First-principles data

Q: What does r2SCAN on r2SCAN+rVV10 geometries give for a C atom (bonded to 3 C, and to 2 Ru of the surface) of intact adsorbed benzaldehyde on Ru(0001) slab with an ordered (2×2) overlayer of O adatoms in threefold hcp positions (¼ monolayer) (surface concentration Γ = 0.99 nm⁻²) (remark: a bond of the surface opens)?
A: The ground-state q_Bader(C) is -0.16 e, the Bader charge on C in the core-hole state, including the charge of the hole is -1.17 e and the change in adsorbate Bader electron population from the ground state to the core-hole state (overestimates electron transfer) is 0.88.

Task: estimate the r2SCAN on r2SCAN+rVV10 geometries result for a C atom (in CO; bonded to O, and to 2 Si of the surface) of reacted CO (inserted into a surface Si-Si bond) on Si(100)-(2×1) with the dangling bond of every dimer atom saturated by one H (surface concentration Γ = 0.85 nm⁻²) (remark: other products may be lower; less sure, as electrons probably drifted into a level that the hole pulls down).
Answer: Bader charge on C in the core-hole state, including the charge of the hole -0.60 e and change in adsorbate Bader electron population from the ground state to the core-hole state (overestimates electron transfer) 0.77

Q: What does r2SCAN on r2SCAN+rVV10 geometries give for a C atom (in C16H42N4Zr; bonded to 2 H, N and C; one of 8 alike) of reacted Zr(NEt2)4 (turned into C16H42N4Zr (with H2 from the slab, on O)) on (101) face of alpha-cristobalite SiO2 carrying 4.9 hydroxyls per square nanometre as single silanols (surface concentration Γ = 0.61 nm⁻²) (remark: other products may be lower)?
A: The ground-state q_Bader(C) is 0.27 e, the Bader charge on C in the core-hole state, including the charge of the hole is -0.78 e, the change in adsorbate Bader electron population from the ground state to the core-hole state (overestimates electron transfer) is 0.07 and the max–min spread in initial-state C 1s chemical shifts among like atoms is 0.59 eV.

Task: estimate the r2SCAN on r2SCAN+rVV10 geometries result for a C atom (bonded to 2 H and 2 C; C-C 1.52 Å) of gaseous butylphosphonic acid (BuPO3H2) (molecule in vacuo).
Answer: ground-state q_Bader(C) 0.07 e and Bader charge on C in the core-hole state, including the charge of the hole -1.07 e

Q: What does r2SCAN on r2SCAN+rVV10 geometries give for a C atom (bonded to 2 H, N and C; C-N 1.46 Å, C-C 1.54 Å) of gaseous bis(1-dimethylamino-2-methyl-2-propoxo)germanium (Ge(dmamp)2) (molecule in vacuo)?
A: The ground-state q_Bader(C) is 0.36 e and the Bader charge on C in the core-hole state, including the charge of the hole is -0.73 e.

Q: What does r2SCAN on r2SCAN+rVV10 geometries give for a C atom (in C4H12NSi; bonded to 3 H and N; one of 2 alike) of reacted SiMe2(NMe2)2 (split into C4H12NSi (on Al and O) and C2H6N (on Al)) on Al2O3(0001) (α phase, clean surface) (surface concentration Γ = 0.73 nm⁻²) (remark: other products may be lower)?
A: The ground-state q_Bader(C) is 0.23 e, the Bader charge on C in the core-hole state, including the charge of the hole is -0.80 e, the change in adsorbate Bader electron population from the ground state to the core-hole state (overestimates electron transfer) is 0.10 and the max–min spread in initial-state C 1s chemical shifts among like atoms is 0.13 eV.

Q: What does r2SCAN on r2SCAN+rVV10 geometries give for a C atom (in C2H5; bonded to 2 H and C, and to Si of the surface; one of 2 alike) of reacted GaEt3 (split into C2H5Ga (on Ni) and 2 × C2H5 (on Si)) on pristine (010) facet of Pnma NiSi (smallest lattice constant b) (surface concentration Γ = 0.89 nm⁻²) (remark: the thin slab distorts; the surface is metastable, as it has a lower form; other products may be lower)?
A: The ground-state q_Bader(C) is -0.67 e, the Bader charge on C in the core-hole state, including the charge of the hole is -1.37 e, the change in adsorbate Bader electron population from the ground state to the core-hole state (overestimates electron transfer) is 0.54 and the max–min spread in initial-state C 1s chemical shifts among like atoms is 0.13 eV.

Task: estimate the r2SCAN on r2SCAN+rVV10 geometries result for a C atom (bonded to 2 H, C and S) of intact adsorbed EtSH on bare TiN(100) (coverage 0.86 per nm²).
Answer: ground-state q_Bader(C) -0.09 e